Computed values

| compound | space group | functional | calculated min. direct gap [eV] |
|---|---|---|---|
| potassium tetrafluoroaurate(III) (KAuF4) | I4/mcm | DFT-HSE06 | 4.62 |